Calculated properties

According to r²SCAN, Ti3CrPt12 in P4/mmm has an energy of formation of -0.79 eV per atom.
At the r²SCAN level, MnFe3 in P63/mmc shows a permittivity at 633 nm (ε1) of 1.6 and a permittivity at 633 nm (ε2) of 33.